{"formula": "3C-SiC(100) contacted by gadolinium diboride", "xc": "r2SCAN with HSE06 band edges", "remark": "this method failed its lab check; 4f levels left out", "electron injection barrier [eV]": 0.54, "hole injection barrier [eV]": 1.68}
{"formula": "ruthenium aluminide (110) on top of lanthanum scandate (001)", "xc": "r2SCAN+rVV10 with HSE06 band edges", "electron injection barrier [eV]": 2.48}
{"formula": "β-Ga₂O₃(010) contacted by TaRu", "xc": "r2SCAN with HSE06 band edges", "remark": "this method failed its lab check", "electron injection barrier [eV]": 0.13, "hole injection barrier [eV]": 4.06}
{"formula": "4H-SiC covered by a-Hf₀.₈Nb₀.₂O₂.₁", "xc": "r2SCAN with hybrid band edges", "remark": "a learned potential made the glass; this method failed a lab check: barrier for electrons", "conduction band offset (CBO, the insulator minus the semiconductor) [eV]": 0.142}
{"formula": "4H-SiC covered by a-Ta₀.₆Ge₀.₄O₂.₃", "xc": "r2SCAN with hybrid band edges", "remark": "a learned potential made the glass; this method failed a lab check: barrier for electrons", "conduction band offset (CBO, the insulator minus the semiconductor) [eV]": 0.631}
{"formula": "Pm-3m LuPd(110) on P-3m1 CaZn2P2(0001)", "xc": "r2SCAN+rVV10 with HSE06 band edges", "remark": "this method failed a lab check: a barrier's change between two metals on one substrate", "electron injection barrier [eV]": 0.79, "hole injection barrier [eV]": 0.70}
{"formula": "tantalum(110) on top of zinc oxide (10−10)", "xc": "r2SCAN+rVV10 with HSE06 band edges", "electron injection barrier [eV]": -0.26, "experiment": "Ta on ZnO: Schottky barrier for electrons = 0.3 eV (300 K, n-type; average where reported values spread)"}
{"formula": "monolayer Sb2Te3 on 1T-TaS2", "xc": "r2SCAN+rVV10 with HSE06 band edges", "remark": "this method failed a lab check: a barrier's change between two contacts, against spectra", "electron injection barrier [eV]": 0.444, "hole injection barrier [eV]": 0.29}